Calculations on a (0 0 1) slab of monoclinic K₄Mo₂O₆S₂·3H₂O in C2/c, No. 15 (top layer OH, then K, from the bulk band edges) with HSE06 yield an ionization potential (IP) of 6.71 eV.

Calculations on a (1 1 0) slab of cubic perovskite BaSnO₃ (top layer a half layer of O, then BaSnO, from the bulk band edges) with r2SCAN yield an ionization potential (IP) of 6.79 eV. As measured, BaSnO3 (Pm-3m) has an ionisation energy of 7.01 eV.